DFT-r2SCAN gives orthorhombic YCoWO6 (Pna2_1, no. 33) a magnetization M of 0.00 μB/atom.

DFT-r2SCAN predicts that the (0001) surface of RbLuO2 (P63/mmc) has an E_surf of 0.64 J m-2.